Simulation summary

[DFT-r2SCAN] In-Ga-Zn oxide (amorphous, 5:1:3 metal atomic ratio), O atom (bonded to 2 In and 2 Zn; 2.92 Å from the defect) at an O vacancy holding one H (charge +1; as H on metal; the missing O was bonded to 4 In; nearest metals In at 2.0 Å, In at 2.0 Å, In at 2.3 Å, In at 3.6 Å and In at 3.6 Å) (remark: such values missed their lab check; a learned potential made the glass): ¹⁷O quadrupole coupling constant (C_Q) = 2.66 MHz, η_Q = 0.15
[HSE06 on r²SCAN geometries] amorphous In-Ga-Zn oxide (In:Ga:Zn = 2:1:3), O atom (bonded to 1 In, 1 Ga and 1 Zn; 3.07 Å from the defect) at an O vacancy (charge +2; the missing O was bonded to 2 Ga and 2 Zn; nearest metals Ga at 2.1 Å, Zn at 2.2 Å, Zn at 2.4 Å, Ga at 2.4 Å and Zn at 3.2 Å) (remark: such values missed their lab check; a learned potential made the glass): ¹⁷O quadrupole coupling constant (C_Q) = 6.05 MHz
[LAK on r²SCAN geometries] amorphous InZnO_x (In/Zn = 1/3), O atom (bonded to 1 In and 3 Zn; 2.99 Å from the defect) at an O vacancy holding one H (charge -1; as H on metal; the missing O was bonded to 1 In and 3 Zn; nearest metals In at 1.7 Å, Zn at 1.9 Å, Zn at 2.0 Å, Zn at 2.2 Å and Zn at 3.1 Å) (remark: such values missed their lab check; a learned potential made the glass; it may ionize in a larger cell; metals trap two of the electrons, and in HSE06 such forms are almost never as stable as charge +1): ¹⁷O quadrupole coupling constant (C_Q) = -1.92 MHz
[LAK on r²SCAN geometries] In-Ga-Zn oxide (amorphous, 3:1:2 metal atomic ratio), O atom (bonded to 5 In; to 4 In without the defect; 2.82 Å from the defect) at an O vacancy (charge 0; the missing O was bonded to 4 In; nearest metals In at 2.0 Å, In at 2.1 Å, In at 2.2 Å, In at 2.6 Å and Ga at 3.5 Å) (remark: such values missed their lab check; a learned potential made the glass; includes a lasting rearrangement of the glass): ¹⁷O quadrupole coupling constant (C_Q) = 1.35 MHz
[LAK on r²SCAN geometries] amorphous Ga-Zn oxide (Ga:Zn = 2:1), O atom (bonded to 1 Ga and 3 Zn; 2.39 Å from the defect) at an O vacancy holding two H (charge 0; as two H on metals; the missing O was bonded to 2 Ga and 1 Zn; nearest metals Ga at 1.7 Å, Ga at 1.9 Å, Zn at 2.0 Å, Zn at 3.0 Å and Ga at 3.1 Å) (remark: such values missed their lab check; a learned potential made the glass): ¹⁷O quadrupole coupling constant (C_Q) = 2.10 MHz
[DFT-r2SCAN] In-Ga-Zn oxide (amorphous, 1:4:1 metal atomic ratio), O atom (bonded to 2 In and 1 Ga; 3.35 Å from the defect) at an O vacancy holding one H (charge -1; as H on metal; the missing O was bonded to 3 Ga; nearest metals Ga at 1.6 Å, Ga at 1.7 Å, Ga at 2.1 Å, Ga at 3.4 Å and Ga at 3.5 Å) (remark: such values missed their lab check; a learned potential made the glass; metals trap two of the electrons, and in HSE06 such forms are almost never as stable as charge +1): ¹⁷O quadrupole coupling constant (C_Q) = 4.73 MHz, η_Q = 0.15
[HSE06 on r²SCAN geometries] amorphous In-Ga-Zn oxide (In:Ga:Zn = 1:2:1), O atom (bonded to 2 In and 2 Ga; 2.81 Å from the defect) at interstitial H (charge -1; as H on metal; nearest metals In at 1.7 Å, Ga at 1.8 Å, Ga at 2.5 Å, Zn at 3.1 Å and Ga at 3.4 Å) (remark: such values missed their lab check; a learned potential made the glass; usually not the lowest form at this charge; includes a lasting rearrangement of the glass): ¹⁷O quadrupole coupling constant (C_Q) = -1.97 MHz
[HSE06 on r²SCAN geometries] In-Ga-Zn oxide (amorphous, 3:2:1 metal atomic ratio), O atom (bonded to 4 In at 2.13 to 2.30 Å), melt-quench model no. 3, without defects (remark: such values missed their lab check; a learned potential made the glass): ¹⁷O quadrupole coupling constant (C_Q) = -1.59 MHz
[HSE06 on r²SCAN geometries] amorphous Ga-Zn oxide (Ga:Zn = 1:1), O atom (neighbours Ga at 1.86 Å (which has 4 O), Ga at 1.94 Å (4 O), Zn at 2.10 Å (4 O), Zn at 2.25 Å (5 O); 2.4 Å from the defect) at an O vacancy holding one H (charge +1; as H on metal; the missing O was bonded to 1 Ga and 2 Zn; nearest metals Zn at 2.0 Å, Ga at 2.1 Å, Zn at 2.3 Å, Ga at 2.9 Å and Ga at 3.2 Å) (remark: such values missed their lab check; a learned potential made the glass; the sign means little, as η is near 1): ¹⁷O quadrupole coupling constant (C_Q) = 2.13 MHz, η_Q = 0.90
[LAK on r²SCAN geometries] InGaZnO4 (amorphous), O atom (bonded to 3 In and 1 Zn; 3.48 Å from the defect) at an O vacancy holding one H (charge -1; as H on metal; the missing O was bonded to 1 Ga and 3 Zn; nearest metals Zn at 1.6 Å, Zn at 1.8 Å, Ga at 1.9 Å, Zn at 2.0 Å and In at 3.4 Å) (remark: such values missed their lab check; a learned potential made the glass; metals trap two of the electrons, and in HSE06 such forms are almost never as stable as charge +1): ¹⁷O quadrupole coupling constant (C_Q) = -2.88 MHz
[LAK on r²SCAN geometries] amorphous InZnO_x (In/Zn = 1/2), O atom (bonded to 2 In and 2 Zn; 3.49 Å from the defect) at interstitial H (charge -1; as H on metal; nearest metals Zn at 1.7 Å, Zn at 1.8 Å, In at 2.9 Å, Zn at 3.0 Å and Zn at 3.2 Å) (remark: such values missed their lab check; a learned potential made the glass; usually not the lowest form at this charge): ¹⁷O quadrupole coupling constant (C_Q) = -1.22 MHz
[DFT-r2SCAN] Ga2O3 (amorphous), O atom (bonded to 3 Ga; 3.30 Å from the defect) at an O vacancy (charge 0; the missing O was bonded to 3 Ga; nearest metals Ga at 1.4 Å, Ga at 1.7 Å, Ga at 2.5 Å, Ga at 3.3 Å and Ga at 3.4 Å) (remark: such values missed their lab check; a learned potential made the glass): ¹⁷O quadrupole coupling constant (C_Q) = 6.85 MHz, η_Q = 0.41
[DFT-r2SCAN] In-Ga-Zn oxide (amorphous, 2:3:1 metal atomic ratio), O atom (bonded to 3 In and 1 Ga; 3.56 Å from the defect) at an O vacancy (charge 0; the missing O was bonded to 2 Ga and 1 Zn; nearest metals Ga at 1.5 Å, Zn at 1.8 Å, In at 2.5 Å, Ga at 3.0 Å and Zn at 3.2 Å) (remark: such values missed their lab check; a learned potential made the glass; the sign means little, as η is near 1): ¹⁷O quadrupole coupling constant (C_Q) = -2.80 MHz, η_Q = 0.95
[HSE06 on r²SCAN geometries] amorphous InGaO_x (In/Ga = 1/1), O atom (bonded to 1 In and 2 Ga at 1.86 to 2.17 Å), melt-quench model no. 5, without defects (remark: such values missed their lab check; a learned potential made the glass): ¹⁷O quadrupole coupling constant (C_Q) = 4.76 MHz
[DFT-r2SCAN] amorphous Ga-Zn oxide (Ga:Zn = 5:1), O atom (bonded to 3 Ga; 3.66 Å from the defect) at an O vacancy (charge +2; the missing O was bonded to 3 Ga; nearest metals Ga at 2.2 Å, Ga at 2.3 Å, Ga at 2.4 Å, Ga at 2.9 Å and Ga at 3.3 Å) (remark: such values missed their lab check; a learned potential made the glass): ¹⁷O quadrupole coupling constant (C_Q) = 6.00 MHz, η_Q = 0.20
[DFT-r2SCAN] In-Ga-Zn oxide (amorphous, 2:1:2 metal atomic ratio), O atom (bonded to 2 In and 1 Zn at 1.87 to 2.08 Å), melt-quench model no. 6, without defects (remark: such values missed their lab check; a learned potential made the glass): ¹⁷O quadrupole coupling constant (C_Q) = 4.47 MHz, η_Q = 0.77
[LAK on r²SCAN geometries] amorphous InGaO_x (In/Ga = 1/5), O atom (bonded to 3 Ga; 2.52 Å from the defect) at an O vacancy with one H 3.0 Å away (charge -1; as H on metal; the missing O was bonded to 3 Ga; the metals nearest to the vacant site are Ga at 1.4 Å, Ga at 1.7 Å, Ga at 2.2 Å, Ga at 3.5 Å and Ga at 3.5 Å) (remark: such values missed their lab check; a learned potential made the glass; metals trap two of the electrons, and in HSE06 such forms are almost never as stable as charge +1; includes a lasting rearrangement of the glass): ¹⁷O quadrupole coupling constant (C_Q) = 4.12 MHz
[HSE06 on r²SCAN geometries] amorphous InGaO_x (In/Ga = 1/2), O atom (bonded to 1 In and 2 Ga; 3.64 Å from the defect) at an O vacancy (charge +2; the missing O was bonded to 1 In and 2 Ga; nearest metals Ga at 1.7 Å, Ga at 2.0 Å, In at 2.5 Å, Ga at 3.0 Å and Ga at 3.0 Å) (remark: such values missed their lab check; a learned potential made the glass): ¹⁷O quadrupole coupling constant (C_Q) = 4.84 MHz
[HSE06 on r²SCAN geometries] In2O3 (amorphous), O atom (bonded to 4 In at 2.09 to 2.27 Å) (the lower in coupling of 2 such), melt-quench model no. 7, without defects (remark: such values missed their lab check; a learned potential made the glass): ¹⁷O quadrupole coupling constant (C_Q) = -2.05 MHz
[LAK on r²SCAN geometries] amorphous InGaO_x (In/Ga = 2/1), O atom (bonded to 3 In and 1 Ga; 3.20 Å from the defect) at an O vacancy (charge 0; the missing O was bonded to 2 In and 1 Ga; nearest metals Ga at 1.6 Å, In at 1.9 Å, In at 2.6 Å, Ga at 3.1 Å and In at 3.6 Å) (remark: such values missed their lab check; a learned potential made the glass): ¹⁷O quadrupole coupling constant (C_Q) = 2.60 MHz
[LAK on r²SCAN geometries] amorphous InZnO_x (In/Zn = 5/1), O atom (bonded to 4 In; 3.48 Å from the defect) at interstitial H (charge -1; as a hydroxyl; nearest metals In at 2.6 Å, In at 2.8 Å, In at 2.8 Å, In at 2.8 Å and In at 2.8 Å) (remark: such values missed their lab check; a learned potential made the glass; it may ionize in a larger cell; metals trap two of the electrons, and in HSE06 such forms are almost never as stable as charge +1; includes a lasting rearrangement of the glass; the sign means little, as η is near 1): ¹⁷O quadrupole coupling constant (C_Q) = -1.75 MHz
[DFT-r2SCAN] amorphous In-Ga oxide (In:Ga = 3:1), O atom (neighbours Ga at 1.87 Å (which has 4 O), Ga at 2.12 Å (5 O), In at 2.16 Å (4 O), In at 2.38 Å (5 O); 2.46 Å from the defect) at interstitial H (charge -1; as H on metal; nearest metals In at 1.9 Å, In at 2.0 Å, Ga at 2.7 Å, In at 3.2 Å and In at 3.2 Å) (remark: such values missed their lab check; a learned potential made the glass; usually not the lowest form at this charge; includes a lasting rearrangement of the glass; the sign means little, as η is near 1): ¹⁷O quadrupole coupling constant (C_Q) = 2.62 MHz, η_Q = 0.91
[HSE06 on r²SCAN geometries] amorphous InZnO_x (In/Zn = 2/1), O atom (bonded to 1 In and 3 Zn; 3.79 Å from the defect) at two interstitial H from a split H2 (charge 0; as one H on metal and a hydroxyl; the metals nearest to either H are Zn at 1.8 Å, In at 2.0 Å, Zn at 2.5 Å, In at 2.6 Å and In at 2.6 Å) (remark: such values missed their lab check; a learned potential made the glass): ¹⁷O quadrupole coupling constant (C_Q) = -2.50 MHz
[DFT-r2SCAN] In-Ga-Zn oxide (amorphous, 1:3:6 metal atomic ratio), O atom (neighbours Zn at 1.88 Å (which has 4 O), Zn at 1.89 Å (4 O), Zn at 1.92 Å (3 O), Zn at 2.37 Å (4 O); 2.66 Å from the defect) at interstitial H (charge -1; as H on metal; nearest metals Zn at 1.7 Å, Zn at 1.7 Å, Zn at 3.1 Å, Zn at 3.1 Å and Zn at 3.3 Å) (remark: such values missed their lab check; a learned potential made the glass; usually not the lowest form at this charge): ¹⁷O quadrupole coupling constant (C_Q) = 2.26 MHz, η_Q = 0.33
[LAK on r²SCAN geometries] In-Ga-Zn oxide (amorphous, 2:1:1 metal atomic ratio), O atom (bonded to 3 In and 1 Ga; 2.70 Å from the defect) at an O vacancy (charge +2; the missing O was bonded to 1 In and 2 Ga; nearest metals Ga at 1.7 Å, Ga at 2.2 Å, In at 2.3 Å, Zn at 3.1 Å and In at 3.3 Å) (remark: such values missed their lab check; a learned potential made the glass; includes a lasting rearrangement of the glass): ¹⁷O quadrupole coupling constant (C_Q) = 3.78 MHz
[LAK on r²SCAN geometries] In-Ga-Zn oxide (amorphous, 4:2:3 metal atomic ratio), O atom (bonded to 2 In and 2 Zn; 3.68 Å from the defect) at an O vacancy (charge +2; the missing O was bonded to 1 In, 1 Ga and 1 Zn; nearest metals In at 2.3 Å, Zn at 2.7 Å, Zn at 2.7 Å, Ga at 3.2 Å and Ga at 3.4 Å) (remark: such values missed their lab check; a learned potential made the glass; includes a lasting rearrangement of the glass; the sign means little, as η is near 1): ¹⁷O quadrupole coupling constant (C_Q) = 1.54 MHz
[HSE06 on r²SCAN geometries] In-Ga-Zn oxide (amorphous, 3:1:1 metal atomic ratio), O atom (bonded to 3 In; to 4 In without the defect; 3.63 Å from the defect) at interstitial H (charge -1; as a hydroxyl; nearest metals Ga at 2.6 Å, Ga at 2.7 Å, In at 2.7 Å, In at 2.8 Å and In at 3.2 Å) (remark: such values missed their lab check; a learned potential made the glass; metals trap two of the electrons, and in HSE06 such forms are almost never as stable as charge +1): ¹⁷O quadrupole coupling constant (C_Q) = 3.67 MHz
[LAK on r²SCAN geometries] amorphous GaZnO_x (Ga/Zn = 1/2), O atom (bonded to 2 Ga and 2 Zn; to 1 Ga and 2 Zn without the defect; 2.64 Å from the defect) at an O vacancy with one H 2.8 Å away (charge -1; as H on metal; the missing O was bonded to 3 Ga; the metals nearest to the vacant site are Ga at 1.5 Å, Ga at 1.6 Å, Ga at 2.5 Å, Zn at 3.3 Å and Zn at 3.7 Å) (remark: such values missed their lab check; a learned potential made the glass; metals trap two of the electrons, and in HSE06 such forms are almost never as stable as charge +1): ¹⁷O quadrupole coupling constant (C_Q) = 3.03 MHz